Q: What does DFT-HSE06 give for an O vacancy in the interfacial region of orthorhombic HfO2(100) on amorphous SiO2 (0.4 Å into the orthorhombic HfO2 from interface 2, at a site bonded to 2 Hf) (remark: one site in one model; this method missed its lab check)?
A: The isotropic 177Hf hyperfine splitting constant of the atom bearing the most spin density, in the +1 charge state is 259.7 MHz.